{"compound": "As2Se3", "space_group": "C2/m", "system": "interstitial H", "method": "DD-RSH-CAM", "nearest-neighbour distance dNN of H (neighbour: Se), charge +1 [angstrom]": 1.46, "nearest-neighbour distance dNN of H (neighbour: Se), charge -1 [angstrom]": 1.48}
{"compound": "zinc-blende ZnSe", "system": "H in an interstitial position (H_i)", "method": "DFT-HSE06", "nearest-neighbour distance dNN of H (neighbour: Se), charge +1 [angstrom]": 1.47, "nearest-neighbour distance dNN of H (neighbour: Zn), charge -1 [angstrom]": 1.73}
{"compound": "chromium substituting for tungsten next to one hydrogen adatom in free-standing monolayer 2H-WSe2", "method": "DFT-HSE06", "remark": "the same atoms are lower as another defect; such sites, shapes and spins missed their lab check", "d_min(H–Se) in charge state -2 [angstrom]": 1.49, "height of the H atom above the outermost atomic plane (q = -2) [angstrom]": 1.13, "Bader charge of the H atom in charge state -2 [e]": -0.12}
{"compound": "wurtzite CdSe", "space_group": "P63mc", "system": "interstitial H", "method": "r2SCAN+rVV10", "nearest-neighbour distance dNN of H (neighbour: Se), charge +1 [angstrom]": 1.49}